4H-SiC (P6_3mc), defect pair of antisite carbon on the silicon sublattice and nitrogen substituting for carbon, 4H polytype, charge -1, Cs symmetry, atom: the defect's C, with 3 C as neighbours; DFT (r2SCAN); largest eigenvalue of the on-site force-constant matrix (all other atoms held fixed) 25.0 eV/Å²; second-largest eigenvalue of the single-atom Hessian (all other atoms frozen) 24.7 eV/Å²; on-site force constant along the softest direction (all other atoms fixed) 9.59 eV/Å²